Computed values

Formula, Case, Method, Remark, ¹⁷O QCC (C_Q) [MHz]
amorphous InGaZnO4 (a-InGaZnO4), "O atom (bonded to 2 In and 1 Zn; 3.11 Å from the defect) at interstitial H (charge +1; as a hydroxyl; nearest metals Zn at 2.4 Å, Zn at 2.5 Å, Zn at 2.5 Å, In at 2.7 Å and Ga at 2.9 Å)", HSE06 on r²SCAN geometries, such values missed their lab check; a learned potential made the glass, 5.27